{"compound": "non-crystalline Ga₂O₃", "system": "Ga atom (bonded to 4 O; 2.39 Å from the defect) at interstitial H (charge +1; as a hydroxyl; nearest metals Ga at 2.4 Å, Ga at 2.5 Å, Ga at 2.7 Å, Ga at 3.1 Å and Ga at 3.3 Å)", "method": "LAK on r2SCAN geometries", "remark": "such values missed their lab check; a learned potential made the glass; includes a lasting rearrangement of the glass", "C_Q(⁷¹Ga) [MHz]": 31.7}
{"compound": "amorphous InGaZnO₄ with a low mass density of 5.24 g cm⁻³", "system": "Ga atom (bonded to 4 O at 1.82 to 1.88 Å) (the lower in coupling of 2 such), quenched, defect-free, sample ID 7", "method": "r2SCAN with semicore states", "remark": "such values missed their lab check; a learned potential made the glass", "C_Q(⁷¹Ga) [MHz]": -13.5}
{"compound": "non-crystalline In–Ga–Zn oxide with [In]:[Ga]:[Zn] = 1:3:2", "system": "Ga atom (neighbours O at 1.81, 1.85 and 1.85 Å; H at 1.64 Å; nearest metal Ga at 3.06 Å; 1.64 Å from the defect) at an O vacancy holding two H (charge 0; as two H on metals; the missing O was bonded to 2 Ga and 1 Zn; nearest metals Ga at 1.7 Å, Zn at 2.0 Å, Ga at 2.0 Å, Ga at 3.1 Å and In at 3.4 Å)", "method": "DFT (r2SCAN)", "remark": "such values missed their lab check; a learned potential made the glass", "C_Q(⁷¹Ga) [MHz]": 8.5, "asymmetry η_Q of the quadrupole coupling tensor": 0.24}
{"compound": "non-crystalline In–Ga–Zn oxide with [In]:[Ga]:[Zn] = 4:2:3", "system": "Ga atom (bonded to 4 O at 1.84 to 1.90 Å), quenched, defect-free, sample ID 3", "method": "r2SCAN with semicore states", "remark": "such values missed their lab check; a learned potential made the glass", "C_Q(⁷¹Ga) [MHz]": -23.4}
{"compound": "non-crystalline In–Ga–Zn oxide with [In]:[Ga]:[Zn] = 1:1:2", "system": "Ga atom (with a share of the trapped electrons; neighbours O at 1.89, 1.92 and 1.93 Å; nearest metal Ga at 2.47 Å; 1.39 Å from the defect) at an O vacancy (charge 0; the missing O was bonded to 2 Ga and 1 Zn; nearest metals Ga at 1.4 Å, Ga at 1.4 Å, Zn at 2.1 Å, In at 3.1 Å and Zn at 3.2 Å)", "method": "HSE06 on r2SCAN geometries", "remark": "such values missed their lab check; a learned potential made the glass", "C_Q(⁷¹Ga) [MHz]": 18.9, "asymmetry η_Q of the quadrupole coupling tensor": 0.62}
{"compound": "non-crystalline In–Ga–Zn oxide with [In]:[Ga]:[Zn] = 2:3:1", "system": "Ga atom (bonded to 4 O; to 5 O without the defect; 2.44 Å from the defect) at an O vacancy (charge +2; the missing O was bonded to 2 Ga and 1 Zn; nearest metals Zn at 1.6 Å, Ga at 2.4 Å, Ga at 2.7 Å, Zn at 3.5 Å and Ga at 3.5 Å)", "method": "LAK on r2SCAN geometries", "remark": "such values missed their lab check; a learned potential made the glass", "C_Q(⁷¹Ga) [MHz]": 22.5}
{"compound": "In-Ga-O in the amorphous phase (In:Ga at. ratio 1:2)", "system": "Ga atom (bonded to 4 O; 3.15 Å from the defect) at interstitial H (charge +1; as a hydroxyl; nearest metals Ga at 2.4 Å, Ga at 2.5 Å, In at 2.6 Å, In at 2.9 Å and In at 3.1 Å)", "method": "LAK on r2SCAN geometries", "remark": "such values missed their lab check; a learned potential made the glass", "C_Q(⁷¹Ga) [MHz]": 20.9}
{"compound": "Ga-Zn-O in the amorphous phase (Ga:Zn at. ratio 2:1)", "system": "Ga atom (bonded to 4 O; 3.62 Å from the defect) at an O vacancy holding one H (charge -1; as H on metal; the missing O was bonded to 2 Ga and 1 Zn; nearest metals Ga at 1.4 Å, Zn at 1.5 Å, Ga at 2.1 Å, Zn at 3.1 Å and Ga at 3.3 Å)", "method": "DFT (r2SCAN)", "remark": "such values missed their lab check; a learned potential made the glass; metals trap two of the electrons, and in HSE06 such forms are almost never as stable as charge +1", "C_Q(⁷¹Ga) [MHz]": -15.9, "asymmetry η_Q of the quadrupole coupling tensor": 0.15}
{"compound": "non-crystalline In–Ga–Zn oxide with [In]:[Ga]:[Zn] = 4:1:1", "system": "Ga atom (bonded to 4 O at 1.87 to 1.98 Å), quenched, defect-free, sample ID 1", "method": "DFT (r2SCAN)", "remark": "such values missed their lab check; a learned potential made the glass", "C_Q(⁷¹Ga) [MHz]": -27.2, "asymmetry η_Q of the quadrupole coupling tensor": 0.35}
{"compound": "amorphous In-Ga-Zn oxide (In:Ga:Zn = 3:1:1)", "system": "Ga atom (bonded to 4 O at 1.80 to 1.89 Å), defect-free, quenched sample 4", "method": "r2SCAN with semicore states", "remark": "such values missed their lab check; a learned potential made the glass", "C_Q(⁷¹Ga) [MHz]": -26.6}
{"compound": "Ga-Zn-O in the amorphous phase (Ga:Zn at. ratio 1:5)", "system": "Ga atom (bonded to 4 O; 3.92 Å from the defect) at interstitial H (charge -1; as H on metal; nearest metals Zn at 1.6 Å, Zn at 2.7 Å, Zn at 2.8 Å, Zn at 3.0 Å and Zn at 3.2 Å)", "method": "DFT (r2SCAN)", "remark": "such values missed their lab check; a learned potential made the glass; usually not the lowest form at this charge; includes a lasting rearrangement of the glass", "C_Q(⁷¹Ga) [MHz]": 22.7, "asymmetry η_Q of the quadrupole coupling tensor": 0.26}
{"compound": "In-Ga-O in the amorphous phase (In:Ga at. ratio 1:5)", "system": "Ga atom (bonded to 5 O; 2.36 Å from the defect) at interstitial H (charge +1; as a hydroxyl; nearest metals Ga at 2.4 Å, Ga at 2.5 Å, In at 2.5 Å, Ga at 2.8 Å and Ga at 2.9 Å)", "method": "HSE06 on r2SCAN geometries", "remark": "such values missed their lab check; a learned potential made the glass", "C_Q(⁷¹Ga) [MHz]": 23.5}
{"compound": "non-crystalline In–Ga–Zn oxide with [In]:[Ga]:[Zn] = 3:2:1", "system": "Ga atom (bonded to 4 O; to 5 O without the defect; 2.28 Å from the defect) at an O vacancy holding one H (charge +1; as H on metal; the missing O was bonded to 2 In and 2 Ga; nearest metals In at 2.0 Å, Ga at 2.3 Å, In at 2.3 Å, Ga at 2.4 Å and In at 2.9 Å)", "method": "LAK on r2SCAN geometries", "remark": "such values missed their lab check; a learned potential made the glass", "C_Q(⁷¹Ga) [MHz]": -17.0}
{"compound": "Ga-Zn-O in the amorphous phase (Ga:Zn at. ratio 5:1)", "system": "Ga atom (bonded to 4 O; 3.83 Å from the defect) at an O vacancy holding one H (charge -1; as H on metal; the missing O was bonded to 2 Ga and 1 Zn; nearest metals Ga at 1.2 Å, Ga at 1.8 Å, Zn at 2.5 Å, Ga at 3.3 Å and Ga at 3.3 Å)", "method": "HSE06 on r2SCAN geometries", "remark": "such values missed their lab check; a learned potential made the glass; metals trap two of the electrons, and in HSE06 such forms are almost never as stable as charge +1", "C_Q(⁷¹Ga) [MHz]": 17.2}
{"compound": "non-crystalline In–Ga–Zn oxide with [In]:[Ga]:[Zn] = 2:2:1", "system": "Ga atom (bonded to 4 O; 3.36 Å from the defect) at interstitial H (charge -1; as H on metal; nearest metals Zn at 1.7 Å, Ga at 1.7 Å, Ga at 3.1 Å, Ga at 3.4 Å and Zn at 3.5 Å)", "method": "DFT (r2SCAN)", "remark": "such values missed their lab check; a learned potential made the glass; usually not the lowest form at this charge", "C_Q(⁷¹Ga) [MHz]": 12.5, "asymmetry η_Q of the quadrupole coupling tensor": 0.50}
{"compound": "In-Ga-O in the amorphous phase (In:Ga at. ratio 3:1)", "system": "Ga atom (bonded to 5 O; to 4 O without the defect; 3.59 Å from the defect) at an O vacancy holding one H (charge -1; as H on metal; the missing O was bonded to 2 In and 1 Ga; nearest metals In at 2.0 Å, In at 2.0 Å, In at 3.4 Å, In at 3.4 Å and In at 3.5 Å)", "method": "LAK on r2SCAN geometries", "remark": "such values missed their lab check; a learned potential made the glass; metals trap two of the electrons, and in HSE06 such forms are almost never as stable as charge +1", "C_Q(⁷¹Ga) [MHz]": -5.5}